DFT results

As₃CaNi₄ (space group P4/mmm), (102) surface, no spin by r²SCAN → surface energy γ 0.55 J/m^2
AlGaTe₃ (space group Cc), (021) surface by r2SCAN+rVV10 → surface energy γ 0.49 J/m^2
TiOsGe (space group Ima2), (231) surface by r²SCAN → surface energy γ 1.92 J/m^2
Co₂H₆Sr (space group Pmma), (110) surface by r²SCAN → surface energy γ 0.91 J/m^2
Zr2Al3 (space group Fdd2), (151) surface by r²SCAN → surface energy γ 1.82 J/m^2
AlFe₆Ga₂ (space group C2/m), (010) surface by r²SCAN → surface energy γ 1.66 J/m^2
LaPd2Al2 (space group P4/nmm), (112) surface by r²SCAN → surface energy γ 1.19 J/m^2
MnOs₃ (space group P6₃/mmc), (10-11) surface by r²SCAN → surface energy γ 3.18 J/m^2
GeTa (space group Pnma), (210) surface by r²SCAN → surface energy γ 0.84 J/m^2
Ga₂Ti (space group I4₁/amd), (116) surface by r²SCAN → surface energy γ 1.26 J/m^2
ZnAl2GeN4 (space group Pmn21), (110) surface by r²SCAN → surface energy γ 2.03 J/m^2
N₂Sn₂Th₃ (space group C2/m), (111) surface by r2SCAN+rVV10 → surface energy γ 1.07 J/m^2